First-principles data

Al0.25Ga0.75N capped with Si3N4 on its polar surfaces, interstitial H (charge -1; 2.6 Å into the Al0.25Ga0.75N from the interface at the metal face (0001) of Al0.25Ga0.75N; nearest its centre are H at 0.0 Å, Al at 1.8 Å and Al at 1.8 Å) in a stack
functional: PBEsol on HSE06 geometries
remark: atoms' shifts narrowly missed their lab check; one small model of the interface
initial-state Al 2p binding-energy shift caused by the defect (mean over 2 atoms 1.8 Å from the defect's centre): -0.56 eV
initial-state Ga 2p binding-energy shift caused by the defect (one atom 1.9 Å from the defect's centre): -0.67 eV
initial-state N 1s binding-energy shift caused by the defect (one atom 2.3 Å from the defect's centre, the 4th highest in value of 4 sorts there): -0.77 eV
initial-state N 1s binding-energy shift caused by the defect (one atom 2.3 Å from the defect's centre, the 3rd highest in value of 4 sorts there): -0.71 eV
initial-state N 1s binding-energy shift caused by the defect (one atom 2.3 Å from the defect's centre, the 2nd highest in value of 4 sorts there): -0.55 eV
initial-state N 1s binding-energy shift caused by the defect (mean over 2 atoms 2.3 Å from the defect's centre, the highest in value of 4 sorts there): -0.48 eV